First-principles data

F6IrK2 (P-3m1, no. 164) was studied in LDA, where its maximum site-projected spin moment equals 0.645 Bohr magnetons.

Within PBEsol, BiTeO4 (Cc) is found to have a calculated width of the largest electronic gap close to EF of 2.312 eV and a calculated electronic gap between occupied and empty levels of 2.312 eV.

Within r2SCAN+rVV10, Mn substituting for Zn (site 1 of 2) in ordered Cd0.75Zn0.25S (P3m1, no. 156) (on 1 of 6 sublattice sites) (remark: doubtful: it includes the strain energy of another functional's geometry) is found to have a substitution energy E_sub of -0.41 eV.

A (100) slab of Ga3PtSr (I4mm, no. 107) (13.1 Å thick film) was studied in r2SCAN+SOC (remark: doubtful: it includes the strain energy of another functional's geometry), where its surface formation energy equals 0.98 J m⁻².

Sb substituting for Be in BeCN2 (I-42d, no. 122) (on 1 of 12 sublattice sites) was studied in HISS, where its calculated electronic gap between occupied and empty levels equals 2.295 eV, its total spin moment per cell equals 1 Bohr magnetons and its maximum site-projected spin moment equals 0.298 Bohr magnetons.

Pd substituting for Co in MgY2CoC (P4/mmm) (16.7% Pd) was studied in HISS, where its average DOS within approximately ±0.4 eV of the Fermi level equals 0.423 states/eV per atom.

HgZn2SeTe2 (Pm) was studied in HSE06, where its calculated width of the largest electronic gap close to EF equals 0.973 eV and its calculated electronic gap between occupied and empty levels equals 0.973 eV.

Within rVV10, a neutral Hg vacancy defect in CdHg2S3 (C2, no. 5) (24-atom supercell, elemental reference states) is found to have an energy of formation of 1.97 eV.

Within MS-B86bl, the (0001) surface of NiCu2 (P-3m1) (6.1 Å film) is found to have a work function Φ of 4.78 eV.

A neutral Sc vacancy (14-fold site) in Sc3RuAg2 (P4/mmm) (24-atom cell) was studied in PBEsol, where its average DOS within approximately ±0.4 eV of the Fermi level equals 0.629 states/eV per atom.

A neutral Ti vacancy defect in SnTi2Zn (P4/mmm, no. 123) (32-atom supercell, elemental reference states) was studied in PBEsol, where its energy of formation equals 1.52 eV.

Within PBEsol, a neutral Hf vacancy defect in Fe3Hf2Sn (P63/mmc, no. 194) (36-atom supercell, elemental reference states) is found to have an energy of formation of 3.24 eV.